DFT results

1. HZO [Pc], S(O) center, polar orthorhombic phase, Hf and Zr in alternate (001) planes, charge +3, spin 1/2, on the O site with 2 Hf and 1 Zr at a mean 2.11 Å, about C1 symmetry, nucleus: Zr with 7 O at 1.97 to 2.37 Å, 4.38 Å from the atom with the most spin: DD-PBE0 on HSE06 geometries (remark: this charge is never the stable one) C_Q(⁹¹Zr) 21.4 MHz, N↑ − N↓ in the atom's Voronoi cell 0.010 electrons
2. monoclinic ZrO2 [P21/c], Si on Zr's site next to Y on Zr's site, charge 0, spin 1/2, about C1 symmetry, nucleus: Zr with 7 O at 2.05 to 2.22 Å, 2.19 Å from the atom with the most spin: r2SCAN on HSE06 geometries (remark: a lower, rearranged state exists; the sign means little, as η is near 1) C_Q(⁹¹Zr) -29.3 MHz